Computed values

We ran GGA-PBEsol on the point defect V_Ni× in CoNiSi4 (space group P-1) (36 atoms/cell) and found that its average outward movement of the atoms coordinating the defect site is -0.090 angstrom and its largest displacement magnitude among host-lattice atoms is 0.123 angstrom. When a (110) slab of NiPt (around 12 Å thick, {100} surface in the parent cubic setting, substitutional Cu on the outermost Pt sites) is calculated with GGA-PBE, the vacuum work function is 4.68 eV. When a freestanding sheet of VSSe (space group P3m1) (4 ML) is calculated with GGA-PBEsol, the calculated energy gap is 0.00 eV. We ran HSE06@PBE on In3Al2P3As2 (space group Cm) and found that its calculated largest gap near EF is 1.691 eV and its calculated electronic gap between occupied and empty levels is 1.691 eV. We ran LDA on a (110)-oriented surface of CsCl-type LiHg (slab thickness = 6.9 Å) (remark: doubtful) and found that its vacuum work function is 4.01 eV. We ran SCAN on a (001)-oriented surface of C49-titanium disilicide (slab thickness = 8.9 Å) (remark: doubtful) and found that its N(E) within ~0.2 eV of EF is 0.317 states/eV per atom. When the point defect V_In× (next to 4 As) in In4PAs3 (space group Amm2) (32 atoms/cell) is calculated with GGA-PBEsol, the average outward movement of the atoms coordinating the defect site is -0.411 angstrom and the largest displacement magnitude among host-lattice atoms is 0.423 angstrom. When a (010)-oriented surface of Mo3Al (space group Immm) (slab thickness = 8.8 Å) is calculated with GGA-PBEsol, the N(E) within ~0.2 eV of EF is 0.864 states/eV per atom. When the point defect Mo_V in Zr3VC4 (space group Pm-3m) (sublattice concentration 1/4) is calculated with TPSS (remark: doubtful: it includes the strain energy of another functional's geometry), the ΔE_sub is 0.25 eV. When a (11-20)-oriented surface of PbHCl (space group P6_3/mmc) (slab thickness = 5.9 Å) is calculated with GGA-PBEsol, the slab thickness d between the centres of the outermost atoms is 3.771 angstrom and the separation of the closest pair of atoms is 1.981 angstrom. We ran GGA-PBEsol on a (100)-oriented surface of monoclinic InGaO3 (slab thickness = 19.1 Å) and found that its IP is 6.69 eV. When a sheet of La2O2Bi2Se3S is calculated with GGA-PBE, the E_form is -1.74 eV per atom.